Task: estimate the MACE-MPA-0 (machine-learned potential) result for GeSi9 [I-4, no. 82].
Answer: elastic tensor component C44 64.44 GPa, Poisson's ratio (Voigt–Reuss–Hill average) 0.261, Vickers hardness (empirical model) 7.244 GPa, longitudinal acoustic velocity (polycrystalline average) 7.539 km/s, aggregate shear-wave velocity VS 4.287 km/s and Debye temperature (elastic) 516.7 K

Q: What does SevenNet-l3i5 (machine-learned potential) give for ScSbO4 [I-4, no. 82]?
A: The elastic tensor component C44 is 11.68 GPa, the Poisson's ratio (Voigt–Reuss–Hill average) is 0.278, the longitudinal acoustic velocity (polycrystalline average) is 3.725 km/s, the aggregate shear-wave velocity VS is 2.066 km/s and the Debye temperature (elastic) is 227.8 K.

Task: estimate the DFT (PBE) result for fluorite-type PtGa2 [Fm-3m, no. 225].
Answer: elastic tensor component C44 27.28 GPa, Poisson's ratio (Voigt–Reuss–Hill average) 0.407, longitudinal acoustic velocity (polycrystalline average) 3.679 km/s, aggregate shear-wave velocity VS 1.455 km/s and Debye temperature (elastic) 187.0 K

Q: What does SevenNet-0 (machine-learned potential) give for AgAl [R-3m, no. 166]?
A: The elastic tensor component C44 is 22.14 GPa, the Poisson's ratio (Voigt–Reuss–Hill average) is 0.417, the longitudinal acoustic velocity (polycrystalline average) is 4.223 km/s, the aggregate shear-wave velocity VS is 1.590 km/s and the Debye temperature (elastic) is 209.1 K.

Q: What does DFT (PBE) give for BaGaGeH [P3m1, no. 156]?
A: The elastic tensor component C44 is 33.16 GPa, the Poisson's ratio (Voigt–Reuss–Hill average) is 0.190, the longitudinal acoustic velocity (polycrystalline average) is 4.027 km/s, the aggregate shear-wave velocity VS is 2.491 km/s and the Debye temperature (elastic) is 290.5 K.

Task: estimate the MACE-MPA-0 (machine-learned potential) result for CdCu3S2Se2 [P3m1, no. 156] (pressure: 8 GPa).
Answer: elastic tensor component C44 8.67 GPa

Q: What does PET-OMat-S (machine-learned potential) give for Sr2ZrMnO6 [P4/mmm, no. 123] (remark: not the ground state)?
A: The elastic tensor component C44 is 79.09 GPa.

Q: What does SevenNet-l3i5+D3(BJ) (machine-learned potential) give for Cs3CdCl5 [I4/mcm, no. 140]?
A: The elastic tensor component C44 is 9.17 GPa, the Poisson's ratio (Voigt–Reuss–Hill average) is 0.273, the longitudinal acoustic velocity (polycrystalline average) is 2.448 km/s, the aggregate shear-wave velocity VS is 1.369 km/s and the Debye temperature (elastic) is 137.8 K.

Q: What does PET-MAD-S 1.6 (machine-learned potential) give for CaZn2PSb [P3m1]?
A: The elastic tensor component C44 is 23.97 GPa.

Q: What does PET-MAD-S 1.6 (machine-learned potential) give for Ga5PAs4 [R3m, no. 160]?
A: The elastic tensor component C44 is 36.98 GPa.

Task: estimate the PET-OMAD-S (machine-learned potential) result for Al2NP [P-4m2, no. 115].
Answer: elastic tensor component C44 77.46 GPa, Poisson's ratio (Voigt–Reuss–Hill average) 0.274, Vickers hardness (empirical model) 9.869 GPa, longitudinal acoustic velocity (polycrystalline average) 8.692 km/s, aggregate shear-wave velocity VS 4.849 km/s and Debye temperature (elastic) 655.0 K

Task: estimate the SevenNet-0 (machine-learned potential) result for LiBiO3 [R-3c].
Answer: elastic tensor component C44 59.06 GPa, Poisson's ratio (Voigt–Reuss–Hill average) 0.278, longitudinal acoustic velocity (polycrystalline average) 4.915 km/s, aggregate shear-wave velocity VS 2.727 km/s and Debye temperature (elastic) 387.8 K

Task: estimate the PET-MAD-S 1.6 (machine-learned potential) result for Cu6S4SeTe [P3m1, no. 156].
Answer: elastic tensor component C44 16.37 GPa, Poisson's ratio (Voigt–Reuss–Hill average) 0.400, longitudinal acoustic velocity (polycrystalline average) 4.514 km/s, aggregate shear-wave velocity VS 1.842 km/s and Debye temperature (elastic) 233.7 K

Q: What does MACE-MPA-0 (machine-learned potential) give for Li5ZrNAs2 [P4/mmm, no. 123]?
A: The elastic tensor component C44 is 39.65 GPa, the Poisson's ratio (Voigt–Reuss–Hill average) is 0.238, the longitudinal acoustic velocity (polycrystalline average) is 5.801 km/s, the aggregate shear-wave velocity VS is 3.400 km/s and the Debye temperature (elastic) is 453.6 K.

Q: What does SevenNet-l3i5 (machine-learned potential) give for α-NaAlO2 [R-3m]?
A: The elastic tensor component C44 is 62.89 GPa, the Poisson's ratio (Voigt–Reuss–Hill average) is 0.244, the longitudinal acoustic velocity (polycrystalline average) is 8.594 km/s, the aggregate shear-wave velocity VS is 5.002 km/s and the Debye temperature (elastic) is 772.9 K.

Task: estimate the SevenNet-0 (machine-learned potential) result for Fe2Co4InPb [R-3m, no. 166].
Answer: elastic tensor component C44 28.87 GPa, Poisson's ratio (Voigt–Reuss–Hill average) 0.406, longitudinal acoustic velocity (polycrystalline average) 4.702 km/s, aggregate shear-wave velocity VS 1.868 km/s and Debye temperature (elastic) 264.0 K

Q: What does DFT (PBEsol) give for Al4AsP3 [P-43m, no. 215]?
A: The elastic tensor component C44 is 57.43 GPa, the Poisson's ratio (Voigt–Reuss–Hill average) is 0.275, the Vickers hardness (empirical model) is 6.657 GPa, the longitudinal acoustic velocity (polycrystalline average) is 7.223 km/s, the aggregate shear-wave velocity VS is 4.027 km/s and the Debye temperature (elastic) is 483.4 K.

Task: estimate the PET-OMAD-S (machine-learned potential) result for Ga3AlBi4 [R3m, no. 160].
Answer: elastic tensor component C44 14.57 GPa

Q: What does MACE-MPA-0 (machine-learned potential) give for AgNiAl3 [R3m, no. 160]?
A: The elastic tensor component C44 is 33.98 GPa, the Poisson's ratio (Voigt–Reuss–Hill average) is 0.349, the longitudinal acoustic velocity (polycrystalline average) is 5.062 km/s, the aggregate shear-wave velocity VS is 2.435 km/s and the Debye temperature (elastic) is 327.9 K.

Q: What does PET-OMat-S (machine-learned potential) give for ScBi2TiO6 [R3, no. 146]?
A: The elastic tensor component C44 is 46.06 GPa, the Poisson's ratio (Voigt–Reuss–Hill average) is 0.344, the longitudinal acoustic velocity (polycrystalline average) is 4.582 km/s, the aggregate shear-wave velocity VS is 2.235 km/s and the Debye temperature (elastic) is 315.6 K.

Q: What does r2SCAN meta-GGA give for L12 Ni3Fe [Pm-3m]?
A: The elastic tensor component C44 is 143.2 GPa, the max. atomic spin moment ms is 3.168 μB, the Poisson's ratio (Voigt–Reuss–Hill average) is 0.288, the longitudinal acoustic velocity (polycrystalline average) is 6.259 km/s, the aggregate shear-wave velocity VS is 3.416 km/s and the Debye temperature (elastic) is 512.3 K.
In the lab, it shows a C44 of 124 GPa (298 K) and an ordered moment of 2.99 μB (Cu3Au type, for Fe, ordered state). In the lab, Ni3Fe (phase not stated) shows a Debye temperature of 400 K (calorimetric, approximate value, specific heat).

Q: What does PET-MAD-S 1.6 (machine-learned potential) give for Ga3AlN3P [P3m1]?
A: The elastic tensor component C44 is 67.53 GPa.

Task: estimate the bond-order (force field) result for wurtzite GaAs [P63mc].
Answer: elastic tensor component C44 37.56 GPa

Q: What does PET-OMat-S (machine-learned potential) give for HfSiC2 [R3m, no. 160]?
A: The elastic tensor component C44 is 20.58 GPa and the Poisson's ratio (Voigt–Reuss–Hill average) is 0.349.